a-InGaO (In:Ga = 2:1), O atom (bonded to 3 In and 1 Ga; 3.03 Å from the defect) at an O vacancy holding two H (charge +2; as one H on metal and a hydroxyl; the missing O was bonded to 2 In and 2 Ga; nearest metals Ga at 1.8 Å, Ga at 1.9 Å, In at 2.7 Å, In at 3.2 Å and Ga at 3.5 Å) by DFT-r2SCAN (remark: such values missed their lab check; a learned potential made the glass; includes a lasting rearrangement of the glass) => ¹⁷O C_Q 1.38 MHz, η (EFG) 0.32
amorphous Ga2O3 (a-Ga2O3), O atom (bonded to 3 Ga; 3.72 Å from the defect) at an O vacancy (charge +2; the missing O was bonded to 3 Ga; nearest metals Ga at 1.9 Å, Ga at 1.9 Å, Ga at 2.0 Å, Ga at 3.1 Å and Ga at 3.2 Å) by HSE06 on r2SCAN geometries (remark: such values missed their lab check; a learned potential made the glass) => ¹⁷O C_Q 4.31 MHz
a-InGaO (In:Ga = 1:1), O atom (bonded to 3 In and 1 Ga; 3.44 Å from the defect) at interstitial H (charge +1; as a hydroxyl; nearest metals Ga at 2.4 Å, Ga at 2.5 Å, In at 2.6 Å, In at 2.6 Å and In at 2.7 Å) by HSE06 on r2SCAN geometries (remark: such values missed their lab check; a learned potential made the glass) => ¹⁷O C_Q 2.02 MHz
amorphous In-Ga oxide (In:Ga = 1:5), O atom (bonded to 1 In and 2 Ga; 3.22 Å from the defect) at interstitial H (charge -1; as a hydroxyl; nearest metals Ga at 2.5 Å, Ga at 2.5 Å, Ga at 2.6 Å, Ga at 2.6 Å and Ga at 2.9 Å) by LAK on r2SCAN geometries (remark: such values missed their lab check; a learned potential made the glass; metals trap two of the electrons, and in HSE06 such forms are almost never as stable as charge +1; includes a lasting rearrangement of the glass) => ¹⁷O C_Q 4.43 MHz
a-InZnO (In:Zn = 1:5), O atom (bonded to 1 In and 3 Zn at 1.97 to 2.14 Å), sample 4, generated by quenching, no defect introduced by HSE06 on r2SCAN geometries (remark: such values missed their lab check; a learned potential made the glass) => ¹⁷O C_Q 4.00 MHz
amorphous In2O3 (a-In2O3), O atom (bonded to 3 In; 3.74 Å from the defect) at interstitial H (charge +1; as a hydroxyl; nearest metals In at 2.4 Å, In at 2.6 Å, In at 2.7 Å, In at 2.9 Å and In at 3.0 Å) by HSE06 on r2SCAN geometries (remark: such values missed their lab check; a learned potential made the glass) => ¹⁷O C_Q 5.19 MHz
a-InZnO (In:Zn = 2:1), O atom (bonded to 3 In and 1 Zn; 2.81 Å from the defect) at interstitial H (charge -1; as a hydroxyl; nearest metals Zn at 2.5 Å, In at 2.5 Å, Zn at 2.5 Å, In at 2.9 Å and Zn at 3.1 Å) by LAK on r2SCAN geometries (remark: such values missed their lab check; a learned potential made the glass; it may ionize in a larger cell; metals trap two of the electrons, and in HSE06 such forms are almost never as stable as charge +1) => ¹⁷O C_Q 3.08 MHz
amorphous indium gallium zinc oxide with an atomic ratio of In:Ga:Zn = 5:1:6, O atom (bonded to 4 In; 3.43 Å from the defect) at interstitial H (charge -1; as a hydroxyl; nearest metals In at 2.7 Å, Zn at 2.7 Å, Ga at 2.8 Å, Zn at 2.8 Å and Zn at 3.3 Å) by DFT-r2SCAN (remark: such values missed their lab check; a learned potential made the glass; it may ionize in a larger cell; metals trap two of the electrons, and in HSE06 such forms are almost never as stable as charge +1; the sign means little, as η is near 1) => ¹⁷O C_Q 2.27 MHz, η (EFG) 0.95
amorphous In-Ga oxide (In:Ga = 3:1), O atom (bonded to 3 In; 2.76 Å from the defect) at interstitial H (charge +1; as a hydroxyl; nearest metals In at 2.4 Å, In at 2.4 Å, In at 2.8 Å, In at 2.9 Å and In at 2.9 Å) by HSE06 on r2SCAN geometries (remark: such values missed their lab check; a learned potential made the glass) => ¹⁷O C_Q 3.46 MHz
a-GaZnO (Ga:Zn = 2:1), O atom (bonded to 3 Ga; 3.44 Å from the defect) at an O vacancy holding one H (charge +1; as H on metal; the missing O was bonded to 2 Ga and 2 Zn; nearest metals Zn at 1.9 Å, Ga at 1.9 Å, Zn at 2.4 Å, Ga at 2.4 Å and Zn at 3.4 Å) by LAK on r2SCAN geometries (remark: such values missed their lab check; a learned potential made the glass) => ¹⁷O C_Q 4.90 MHz
amorphous indium gallium zinc oxide with an atomic ratio of In:Ga:Zn = 3:1:1, O atom (bonded to 2 In, 1 Ga and 1 Zn; 2.62 Å from the defect) at interstitial H (charge -1; as H on metal; nearest metals Ga at 1.8 Å, In at 1.9 Å, Zn at 3.0 Å, In at 3.4 Å and In at 3.4 Å) by LAK on r2SCAN geometries (remark: such values missed their lab check; a learned potential made the glass; usually not the lowest form at this charge) => ¹⁷O C_Q 1.89 MHz
amorphous indium gallium zinc oxide with an atomic ratio of In:Ga:Zn = 2:1:1, O atom (neighbours Zn at 1.85 Å (which has 4 O), Zn at 1.97 Å (4 O), In at 2.19 Å (5 O), Zn at 2.28 Å (5 O); 2.81 Å from the defect) at an O vacancy with one H 2.2 Å away (charge -1; as H on metal; the missing O was bonded to 1 In and 2 Ga; the metals nearest to the vacant site are Ga at 1.0 Å, Ga at 1.8 Å, In at 2.7 Å, In at 3.0 Å and Zn at 3.4 Å) by DFT-r2SCAN (remark: such values missed their lab check; a learned potential made the glass; metals trap two of the electrons, and in HSE06 such forms are almost never as stable as charge +1) => ¹⁷O C_Q -2.53 MHz, η (EFG) 0.41
amorphous In-Zn oxide (In:Zn = 5:1), O atom (bonded to 3 In; to 4 In without the defect; 2.71 Å from the defect) at an O vacancy (charge 0; the missing O was bonded to 2 In and 1 Zn; nearest metals Zn at 1.7 Å, In at 2.1 Å, In at 2.5 Å, Zn at 2.7 Å and In at 3.0 Å) by LAK on r2SCAN geometries (remark: such values missed their lab check; a learned potential made the glass; it may ionize in a larger cell) => ¹⁷O C_Q 3.56 MHz
amorphous indium gallium zinc oxide with an atomic ratio of In:Ga:Zn = 3:2:1, O atom (bonded to 3 In; 3.76 Å from the defect) at an O vacancy holding one H (charge -1; as H on metal; the missing O was bonded to 1 In, 2 Ga and 1 Zn; nearest metals Ga at 1.8 Å, In at 1.9 Å, Ga at 2.3 Å, Zn at 2.3 Å and Ga at 3.5 Å) by LAK on r2SCAN geometries (remark: such values missed their lab check; a learned potential made the glass; metals trap two of the electrons, and in HSE06 such forms are almost never as stable as charge +1) => ¹⁷O C_Q -4.30 MHz
amorphous indium gallium zinc oxide with an atomic ratio of In:Ga:Zn = 2:1:3, O atom (bonded to 2 In and 2 Zn; 3.93 Å from the defect) at interstitial H (charge +1; as a hydroxyl; nearest metals Zn at 2.4 Å, In at 2.7 Å, In at 2.7 Å, Zn at 2.9 Å and Zn at 3.0 Å) by LAK on r2SCAN geometries (remark: such values missed their lab check; a learned potential made the glass) => ¹⁷O C_Q -1.76 MHz
amorphous indium gallium zinc oxide with an atomic ratio of In:Ga:Zn = 1:1:4, O atom (bonded to 1 In and 3 Zn; 3.53 Å from the defect) at an O vacancy holding one H (charge -1; as H on metal; the missing O was bonded to 1 In and 2 Zn; nearest metals Zn at 1.6 Å, Zn at 1.8 Å, In at 1.8 Å, In at 2.8 Å and Zn at 2.8 Å) by DFT-r2SCAN (remark: such values missed their lab check; a learned potential made the glass; metals trap two of the electrons, and in HSE06 such forms are almost never as stable as charge +1; the sign means little, as η is near 1) => ¹⁷O C_Q -2.22 MHz, η (EFG) 0.92
amorphous indium gallium zinc oxide with an atomic ratio of In:Ga:Zn = 1:4:1, O atom (of a hydroxyl; neighbours Zn at 2.01 Å (which has 4 O), In at 2.16 Å (5 O); H at 0.966 Å; 0.97 Å from the defect) at interstitial H (charge -1; as a hydroxyl; nearest metals Zn at 2.7 Å, In at 2.7 Å, In at 3.1 Å, Zn at 3.2 Å and Ga at 3.3 Å) by LAK on r2SCAN geometries (remark: such values missed their lab check; a learned potential made the glass; metals trap two of the electrons, and in HSE06 such forms are almost never as stable as charge +1) => ¹⁷O C_Q -6.92 MHz, η (EFG) 0.52
a-GaZnO (Ga:Zn = 5:1), O atom (bonded to 2 Ga and 1 Zn at 1.82 to 2.28 Å), sample 5, generated by quenching, no defect introduced by DFT-r2SCAN (remark: such values missed their lab check; a learned potential made the glass) => ¹⁷O C_Q 4.94 MHz, η (EFG) 0.61
a-InGaZnO4 (cooling rate 3 K/ps), O atom (bonded to 1 In, 1 Ga and 2 Zn; 3.85 Å from the defect) at interstitial H (charge +1; as a hydroxyl; nearest metals Ga at 2.4 Å, Zn at 2.5 Å, In at 2.9 Å, Zn at 3.0 Å and Ga at 3.3 Å) by DFT-r2SCAN (remark: such values missed their lab check; a learned potential made the glass) => ¹⁷O C_Q -3.54 MHz, η (EFG) 0.78
a-GaZnO (Ga:Zn = 1:1), O atom (bonded to 2 Ga and 1 Zn; 2.80 Å from the defect) at interstitial H (charge -1; as H on metal; nearest metals Zn at 1.6 Å, Zn at 1.6 Å, Ga at 2.7 Å, Ga at 3.0 Å and Ga at 3.4 Å) by DFT-r2SCAN (remark: such values missed their lab check; a learned potential made the glass; usually not the lowest form at this charge; includes a lasting rearrangement of the glass) => ¹⁷O C_Q 6.14 MHz, η (EFG) 0.48
a-GaZnO (Ga:Zn = 1:5), O atom (bonded to 1 Ga and 3 Zn; 2.89 Å from the defect) at an O vacancy with one H 2.3 Å away (charge -1; as H on metal; the missing O was bonded to 1 Ga and 3 Zn; the metals nearest to the vacant site are Zn at 1.3 Å, Ga at 1.5 Å, Zn at 2.0 Å, Zn at 2.4 Å and Zn at 3.5 Å) by LAK on r2SCAN geometries (remark: such values missed their lab check; a learned potential made the glass; metals trap two of the electrons, and in HSE06 such forms are almost never as stable as charge +1) => ¹⁷O C_Q -1.80 MHz
amorphous indium gallium zinc oxide with an atomic ratio of In:Ga:Zn = 4:2:3, O atom (bonded to 1 In, 1 Ga and 1 Zn; 2.75 Å from the defect) at an O vacancy with one H 3.5 Å away (charge -1; as H on metal; the missing O was bonded to 3 In and 1 Zn; the metals nearest to the vacant site are In at 1.9 Å, In at 2.2 Å, In at 2.2 Å, In at 2.4 Å and Zn at 2.9 Å) by DFT-r2SCAN (remark: such values missed their lab check; a learned potential made the glass; it may ionize in a larger cell; metals trap two of the electrons, and in HSE06 such forms are almost never as stable as charge +1) => ¹⁷O C_Q 4.81 MHz, η (EFG) 0.44
a-InZnO (In:Zn = 1:1), O atom (bonded to 1 In and 2 Zn; 3.07 Å from the defect) at an O vacancy holding one H (charge -1; as H on metal; the missing O was bonded to 1 In and 2 Zn; nearest metals Zn at 1.7 Å, In at 1.9 Å, Zn at 2.0 Å, Zn at 3.1 Å and Zn at 3.4 Å) by DFT-r2SCAN (remark: such values missed their lab check; a learned potential made the glass; it may ionize in a larger cell; metals trap two of the electrons, and in HSE06 such forms are almost never as stable as charge +1) => ¹⁷O C_Q 4.82 MHz, η (EFG) 0.52
amorphous In-Ga-Zn oxide (In:Ga:Zn = 1:3:6), O atom (bonded to 1 In, 1 Ga and 1 Zn; 3.37 Å from the defect) at interstitial H (charge +1; as a hydroxyl; nearest metals Zn at 2.3 Å, Zn at 2.4 Å, Zn at 2.8 Å, Zn at 2.9 Å and In at 2.9 Å) by LAK on r2SCAN geometries (remark: such values missed their lab check; a learned potential made the glass) => ¹⁷O C_Q 3.14 MHz
amorphous indium gallium zinc oxide with an atomic ratio of In:Ga:Zn = 1:1:2, O atom (bonded to 1 Ga and 3 Zn at 1.88 to 2.08 Å), sample 7, generated by quenching, no defect introduced by DFT-r2SCAN (remark: such values missed their lab check; a learned potential made the glass) => ¹⁷O C_Q -2.96 MHz, η (EFG) 0.72
a-InZnO (In:Zn = 1:3), O atom (neighbours Zn at 1.92 Å (which has 4 O), Zn at 1.93 Å (4 O), In at 2.06 Å (5 O), Zn at 2.32 Å (4 O); 3.52 Å from the defect) at an O vacancy (charge +2; the missing O was bonded to 2 In and 1 Zn; nearest metals In at 2.4 Å, In at 2.4 Å, Zn at 2.7 Å, Zn at 3.0 Å and Zn at 3.4 Å) by LAK on r2SCAN geometries (remark: such values missed their lab check; a learned potential made the glass) => ¹⁷O C_Q 2.18 MHz, η (EFG) 0.68
amorphous Ga-Zn oxide (Ga:Zn = 1:2), O atom (bonded to 1 Ga and 2 Zn; 2.33 Å from the defect) at interstitial H (charge +1; as a hydroxyl; nearest metals Zn at 2.5 Å, Zn at 2.5 Å, Zn at 2.5 Å, Zn at 2.8 Å and Zn at 2.8 Å) by LAK on r2SCAN geometries (remark: such values missed their lab check; a learned potential made the glass) => ¹⁷O C_Q 4.07 MHz
amorphous indium gallium zinc oxide with an atomic ratio of In:Ga:Zn = 2:3:1, O atom (bonded to 3 In and 1 Ga; 2.91 Å from the defect) at an O vacancy (charge 0; the missing O was bonded to 1 In and 2 Ga; nearest metals In at 1.6 Å, Ga at 1.8 Å, Ga at 2.1 Å, In at 2.9 Å and In at 3.6 Å) by LAK on r2SCAN geometries (remark: such values missed their lab check; a learned potential made the glass) => ¹⁷O C_Q 1.70 MHz
amorphous indium gallium zinc oxide with an atomic ratio of In:Ga:Zn = 10:1:1, O atom (bonded to 4 In; 3.98 Å from the defect) at interstitial H (charge -1; as H on metal; nearest metals Zn at 1.8 Å, In at 1.9 Å, In at 2.9 Å, In at 3.3 Å and In at 3.4 Å) by HSE06 on r2SCAN geometries (remark: such values missed their lab check; a learned potential made the glass; the structure isn't a minimum in HSE06; usually not the lowest form at this charge; the sign means little, as η is near 1) => ¹⁷O C_Q 1.69 MHz
amorphous indium gallium zinc oxide with an atomic ratio of In:Ga:Zn = 1:2:1, O atom (bonded to 2 Ga and 1 Zn; to 3 Ga and 1 Zn without the defect; 2.82 Å from the defect) at an O vacancy (charge 0; the missing O was bonded to 1 In and 2 Ga; nearest metals Ga at 1.5 Å, Ga at 1.6 Å, In at 2.3 Å, Zn at 2.9 Å and Zn at 2.9 Å) by LAK on r2SCAN geometries (remark: such values missed their lab check; a learned potential made the glass) => ¹⁷O C_Q 3.70 MHz
a-InGaO (In:Ga = 1:2), O atom (bonded to 2 In and 1 Ga; 3.62 Å from the defect) at an O vacancy (charge 0; the missing O was bonded to 3 In and 1 Ga; nearest metals In at 1.7 Å, Ga at 2.1 Å, In at 2.3 Å, In at 2.4 Å and Ga at 3.0 Å) by HSE06 on r2SCAN geometries (remark: such values missed their lab check; a learned potential made the glass) => ¹⁷O C_Q 4.49 MHz
amorphous indium gallium zinc oxide with an atomic ratio of In:Ga:Zn = 5:1:3, O atom (bonded to 1 In, 1 Ga and 2 Zn; 2.78 Å from the defect) at an O vacancy holding two H (charge +2; as one H on metal and a hydroxyl; the missing O was bonded to 2 In, 1 Ga and 1 Zn; nearest metals In at 2.2 Å, Zn at 2.2 Å, In at 2.3 Å, Ga at 2.3 Å and In at 3.4 Å) by HSE06 on r2SCAN geometries (remark: such values missed their lab check; a learned potential made the glass) => ¹⁷O C_Q -2.23 MHz